Calculated properties

Within PBEsol ΔSCF on r²SCAN+rVV10 geometries, a C atom (bonded to 3 H and Al; one of 2 alike) of intact adsorbed AlMe2Cl on amorphous Al₂O₃ surface at a coverage of 7.2 F atoms per nm² (coverage 0.90 per nm²) (remark: its lab check passed, but had no case like this; one small patch, and a learned potential made the glass; the surface is metastable, as it has a lower form; a bond of the surface opens) is found to have a C 1s BE (vs. E_vac of the adsorbate-free surface, one-point calibration to experiment) of 289.37 eV.
Within a collision-limit estimate on r²SCAN-D4//PBE0-D3(BJ), the gas-phase reaction AsH2(NEt2) → AsH2 + NEt2 (remark: not checked against measurements) is found to have a log₁₀ of the upper-bound high-pressure-limit rate coefficient in s⁻¹ at 200 °C of -2.4, a log₁₀ of the upper-bound high-pressure-limit rate coefficient in s⁻¹ at 300 °C of 1.2 and a log₁₀ of the upper-bound high-pressure-limit rate coefficient in s⁻¹ at 400 °C of 3.8.
Within ωB97M-V//ωB97X-D3(BJ), gaseous TaF4(OSiMe3) (name: tetrafluoro(trimethylsiloxo)tantalum) is found to have a cation relaxation energy (E_rearranged − E_neutral geometry) of -1.43 eV.
Within rev-vdW-DF2, Si in place of one Ni atom 4.2 Å below the Al/Ni-terminated NiAl(110) surface is found to have a vertical position of Si above the clean surface's outermost atoms of -4.01 Å, an off-center displacement of Si of 0.14 Å, a distance between Si and the closest Al atom of 2.57 Å, a distance between Si and the closest Ni atom of 2.66 Å, a Si Bader charge of -1.46 e and a largest atomic displacement in the host lattice of 0.20 Å.
Within PBEsol on r²SCAN+rVV10 geometries, TiO₂ (rutile phase, 8-f.u. supercell, 1 Ti replaced with Hf) ((101) film clamped to the lattice of RuO2, space group P-1, the ideal rutile cell's axes) (remark: not checked against measurements; for one orientation of the dopants) is found to have a mean Born effective charge Z*aa of O of -3.18 e, an average Born effective charge of O along the b axis of -3.02 e and a mean oxygen Born dynamical charge along c of -3.66 e.
the electron-induced loss of a singly charged hydrogen cation from gas-phase SnH(OH)₃ leaving neutral Sn(OH)₃ and 2 free electrons was studied in CCSD(T)//ωB97X-D3(BJ) (remark: not checked against measurements), where its reaction threshold energy from thermochemistry at 0 K equals 16.70 eV.
Within rev-vdW-DF2, the reaction CH2C(CH)CH2* → CH2C(C)CH2* + H* on Si-terminated tetragonal MoSi2(112) (remark: not checked against measurements) is found to have a surface reaction energy ΔE, each adsorbate in its own cell of -0.06 eV.
Within HSE06 on r²SCAN geometries, an O atom (bonded to 1 Ga and 2 Zn at 1.81 to 1.91 Å) in amorphous In-Ga-Zn oxide (In:Ga:Zn = 2:1:1) (defect-free, quenched sample 7) (remark: such values missed their lab check; a learned potential made the glass) is found to have a ¹⁷O quadrupole coupling constant (C_Q) of 4.89 MHz.
Within rev-vdW-DF2 on r²SCAN+rVV10 geometries, the reaction Si-H + HF → Si-F + H2 of one molecule with one Si-H bond in amorphous SiCN:H dielectric whose H atomic fraction is 39% (represented by Si₃₆N₂₂C₂₈H₅₄) (at one 1.5 Å bond picked as typical, with the attacked Si bonded to 1 H, 1 N and 2 C, and the leaving H to 1 Si) (remark: barely checked against measurements; the glass is a bond-switching model; probably about 0.2 eV too low, to judge by coupled cluster on molecules) is found to have a TS energy (relative to the isolated molecule and bare glass) of 1.01 eV and an activation energy relative to the molecule's lowest-energy state next to the bond of 1.33 eV.
Si replacing Ti in NTi₂ (P4₂/mnm) (rich limits set by the pure elements or spontaneous vacancies, ignoring other compounds) was studied in PBEsol on r²SCAN geometries (remark: not checked against measurements), where its dissolution energy of Si from bulk Si (Ti-rich) equals 3.01 eV and its dissolution energy of Si from bulk Si (N-rich) equals 0.80 eV.
H on O's site in cubic SrTiO3 (Pm-3m) was studied in DD-RSH-CAM, where its nearest-neighbour distance dNN of H (neighbour: Ti), charge +1 equals 2.08 Å, its off-centre displacement of the H atom at charge +1 equals 0.00 Å, its nearest-neighbour distance dNN of H (neighbour: Ti), charge 0 equals 2.05 Å and its off-centre displacement of the H atom at charge 0 equals 0.02 Å.
Within PBEsol + Landauer transport, the CsCl-type RuAl Σ3 (111)[11̄0] symmetric tilt boundary with Co replacing Ru (3.24 solute atoms per nm²) (remark: the same calculation in r2SCAN missed its lab check on pure metals' clean boundaries; the functionals differ widely on the added resistance; what a magnetic solute adds depends strongly on the functional; the functionals differ on the solute's moment; may not be converged; its magnetic state is unsure) is found to have a spin-up channel area-specific resistance of 2.41 fΩ m² and a RA_↓ of 2.41 fΩ m².
An O atom (of a hydroxyl; neighbours In at 2.19 Å (which has 6 O), In at 2.19 Å (6 O), In at 2.42 Å (3 O); H at 0.983 Å; 0.98 Å from the defect) at interstitial H (charge -1; as a hydroxyl; nearest metals In at 2.6 Å, In at 2.7 Å, Ga at 2.8 Å, In at 2.8 Å and In at 3.0 Å) in melt-quenched amorphous InGaZnO₄ (quench rate 270 K/ps) was studied in LAK on r²SCAN geometries (remark: such values missed their lab check; a learned potential made the glass; metals trap two of the electrons, and in HSE06 such forms are almost never as stable as charge +1; includes a lasting rearrangement of the glass), where its ¹⁷O quadrupole coupling constant (C_Q) equals -5.93 MHz and its ηQ equals 0.71.
an As_2O≡Ga• centre near the interface of Al₂O₃ on Ga-terminated GaAs(001) (0.5 Å into the GaAs from interface 2, the lower cation-terminated (001) face of GaAs against Al2O3, total charge +1, reaction: Ga-H + H in a bond of the channel → bare Ga + H2) was studied in r2SCAN (remark: one path at one site in one model; the bonds that change differ from those named; the reactants have a lower arrangement; only H's modes are counted; not checked against measurements), where its zero-point energy correction to the forward activation energy, with hydrogen equals -0.071 eV, its ZPE correction to the forward barrier (D) equals -0.050 eV, its ΔE_ZPE,rev (H) equals -0.065 eV, its change in reverse barrier height due to zero-point energy, D case equals -0.046 eV, its zero-point energy of the products minus that of the reactants, with hydrogen equals -0.006 eV and its difference in zero-point energy between products and reactants, with deuterium equals -0.004 eV.
the dissociation of adsorbed cyclo[CH(SiH₃)CHCHCHCH] into adsorbed Cp and SiH₃ on the Si-terminated C49-TiSi₂(021) surface (lattice parameters a < c < b) was studied in harmonic transition-state theory on r²SCAN+rVV10//rev-vdW-DF2 (remark: the same calculation in rev-vdW-DF2 missed its lab check on barriers; the barrier may be too low, as DFT didn't follow the whole path), where its log10 of the forward rate constant in s⁻¹ at 200 °C equals 1.5, its log10 of the forward rate constant in s⁻¹ at 300 °C equals 3.7, its log10 of the forward rate constant in s⁻¹ at 400 °C equals 5.2, its log10 of the site-normalized backward rate constant in s⁻¹ at unit coverages, 300 °C equals 2.6 and its log10 of the reactive sticking coefficient at 300 °C equals -0.1.
Within r²SCAN ΔSCF on r²SCAN+rVV10 geometries, a C atom (bonded to 3 H and C; one of 2 alike) of intact adsorbed acetylacetone (enol) on clean AlN(101̄0) (coverage 1.08 per nm²) (remark: its lab check passed, but had no case like this; at best metastable, as a reacted form is lower) is found to have a C 1s BE (vs. E_vac of the adsorbate-free surface, one-point calibration to experiment) of 290.08 eV.
the gas-phase reaction Nb(CH3O)5 → NbO(CH3O)4 + CH3 was studied in rev-vdW-DF2//PBE0-D3(BJ) (remark: not checked against measurements), where its ΔH_298K of reaction equals 352.2 kJ/mol.
Within LAK on r²SCAN geometries, an In atom (bonded to 5 O at 2.00 to 2.25 Å) in amorphous In-Ga-Zn oxide (In:Ga:Zn = 5:1:3) (defect-free, quenched sample 2) (remark: such values missed their lab check, which had only other elements; a learned potential made the glass) is found to have a ¹¹⁵In nuclear quadrupole coupling constant (C_Q) of -177 MHz.
A B-vacancy complex in Ge-I (at the measured lattice, charge 0, spin 1/2, about Cs symmetry, nucleus: Ge with 4 Ge at 2.45 to 2.46 Å, 6.26 Å from the atom with the most spin, mean of 2 alike) was studied in HSE06 (remark: sensitive to the k-mesh; rough, as it's sensitive to the k-mesh; the isotropic part lacks core polarization), where its ⁷³Ge isotropic HF parameter a equals -7.90 MHz and its b(⁷³Ge) (hyperfine tensor with A∥ = a + 2b) equals -0.97 MHz.
the gas-phase reaction Al(EtCp)(CH3)2 → Al(cyclo[C(CH2CH2)CHCHCHCH])(CH3) + CH4 was studied in transition-state theory on CCSD(T)//PBE0-D3(BJ) with Lindemann falloff (remark: the same calculation in ωB97M-V missed its lab check on main-group rates), where its log10 of the rate coefficient in s⁻¹ at 300 °C with N₂ as bath gas at 100 Pa equals -7.3.
Within r²SCAN-D4/SMD//B3LYP-D4, the aqueous-phase reaction between H₂O and Si(OH)(OSiH₃)₃ forming SiH₃(OH) and Si(OH)₂(OSiH₃)₂ (undissociated molecules at 1 mol/L in pure water, no explicit solvent) (remark: checked against only a few measurements) is found to have a G(products) − G(reactants) at 25 °C of 3.0 kJ/mol.
In on Sn's site next to Sb on Sn's site in rutile SnO2 (P42/mnm) (charge 0, atom: O with 1 Sb at 1.96 Å, 1 Sn at 2.06 Å and 1 In at 2.19 Å, 2.0 Å from the defect) was studied in r²SCAN ΔSCF (remark: such values missed their lab check), where its O 1s binding energy shift with respect to the pristine bulk equals 0.05 eV, its initial-state term of ΔEB(O 1s) (defective minus perfect crystal) equals 0.05 eV and its final-state contribution to the O 1s core-level shift relative to the perfect crystal equals 0.00 eV.
an isolated system of one neutral cobalt atom and one neutral germanium atom (lowest electronic state found, spin-unrestricted) was studied in scalar-relativistic Hartree-Fock (remark: unlike r2SCAN's), where its net unpaired electron count at an internuclear distance of 0.25 Å equals 3, its net unpaired electron count at an internuclear distance of 1.1 Å equals 5, its net unpaired electron count at an internuclear distance of 1.2 Å equals 5, its net unpaired electron count at an internuclear distance of 1.3 Å equals 5 and its net unpaired electron count at an internuclear distance of 1.4 Å equals 5.
Within rev-vdW-DF2, HF(ads) on Pt(111) is found to have a fluorine–hydrogen bond length in the adsorbate of 0.95 Å.
gaseous InCpMe⁺ (singlet, cation of: (cyclopentadienyl)(methyl)indium) was studied in ωB97X-D3(BJ), where its center-to-ligand d_min(In–C) equals 2.091 Å, its maximum centre-to-ligand In–C distance equals 2.364 Å and its θ(C-In-Cp) equals 179 deg.
Cl⁻ formation from gas-phase SiFCl₂Br⁻ by neutral loss of SiFClBr was studied in ωB97M-V//ωB97X-D3(BJ) (remark: not checked against measurements), where its 0 K dissociation energy equals 2.01 eV.
Within PBE0-D3(BJ)//ωB97X-D3(BJ), an intermediate of the gas-phase ligand exchange RuCp2 + Al(CH3)3 → Ru(CH3)Cp + Al(CH3)2Cp (singlet, with both the old and the new bonds) (remark: not checked against measurements) is found to have a relative enthalpy at 298 K (vs. separated reactants) of 120.5 kJ/mol.
electron-impact dissociative attachment of C₂HF₃ gas forming C₂F₃ and H⁻ (parent molecule: trifluoroethylene) was studied in ωB97M-V//ωB97X-D3(BJ) (remark: not checked against measurements), where its reaction threshold energy from thermochemistry at 0 K equals 4.28 eV.
Within r2SCAN, an O vacancy in a stack of amorphous HfO2 between TaN(001) electrodes (2.1 Å from the electrode's outer plane at interface 1, at a site bonded to 3 Hf + 1 Ta, 8.0×10¹³ per cm²) (remark: one site in one model; not checked against measurements) is found to have an E_f(EF,electrode) relative to molecular O₂ of 6.51 eV, a ΔE(O at this site → O interstitial inside the metal electrode), negative if downhill of 5.48 eV, a ΔE_scav for O from this site into a N vacancy already present in the electrode (< 0 favourable) of 4.59 eV and a reaction energy for moving this site's oxygen atom to the nearer interface (negative = exothermic) of 1.21 eV.
Within HSE06, interstitial O next to interstitial O in beta-Si3N4 (P63/m) (in its lowest form at each charge) (remark: not checked against measurements) is found to have a V_rel (q = 0) of 12.7 Å3, a biaxial strain coefficient of the formation energy, (001) plane, tensile strain positive, charge state q = 0 of -278 meV/%, a dE_f/dε for uniaxial stress ∥ [100] (ε > 0 in tension, q = 0, min. over orientations) of -120 meV/% and a strain derivative of the defect formation energy for uniaxial stress along [100] (tensile strain positive), charge state 0, maximum over defect orientations of -20 meV/%.
Within ωB97M-V//ωB97X-D3(BJ), electron-impact dissociative attachment of GeH₂FCl gas forming GeH₂Cl and F⁻ (remark: not checked against measurements) is found to have a reaction threshold energy from thermochemistry at 0 K of 2.01 eV.
NiAs-type IrSn (P6₃/mmc) was studied in RPBE (remark: not checked against measurements), where its squared Drude plasma frequency (ħω_p)² along a equals 42.8 eV² and its cc component of the squared intraband plasma frequency, (ħω_p,cc)² equals 24.6 eV².